AgInMg$_2$S$_4$ (#8) by PET-MAD-S 1.6 (machine-learned potential) -> G$_{Hill}$ 16.27 GPa, polycrystalline Young's modulus (Hill) 44.29 GPa, polycrystalline Poisson's ratio ν (Hill average) 0.361, longitudinal wave speed c$_L$ in a polycrystal 4.616 km s⁻¹, S-wave velocity of the polycrystalline material 2.150 km s⁻¹, θ$_D$^el 251.4 K